crystal	symmetry	case	method	electron work function [eV]
CuPd2Hf (110) surface	P4/mmm, #123	thickness t = 7.1 Å	PBEsol	4.46
ZnAg4Ca5	-	(101)-oriented slab, ≈7-Å-thick layer, film plane {510} in the underlying cubic frame, outermost Ag exchanged for Cu	HSE06	3.15
MoW3C4 (11-20) surface	P-6m2, #187	thickness t = 4.3 Å	r²SCAN+SOC	4.50
Nb2TiCN2 (110) surface	I4/mmm, #139	thickness t = 8.7 Å	r²SCAN	3.03
AgPd2RhSc4 (10-10) surface	R-3m, #166	thickness t = 4.0 Å	r²SCAN	3.20
Nb2WMo	-	(110) film, about 9 Å thick	PBEsol	4.60
ZrAsS	Immm	(100) surface, 8.9 Å film	MS0	4.08
Pt5PdCu6	P2/m	(001) surface, 13.0 Å film	r²SCAN	5.27
YNi2Ga	R-3m	(10-10) surface, 11.8 Å film	AM05	3.25
ZnAu2Y3	-	(110)-oriented slab, approximately 13 Å thick, with Ag on the outermost Au sites	r²SCAN	3.48
LaSrSi4 (100) surface	I-4m2, #119	thickness t = 4.4 Å	PBEsol	3.08
PtCs4O4 (001) surface	I4/m, #87	thickness t = 8.8 Å	PBEsol	2.42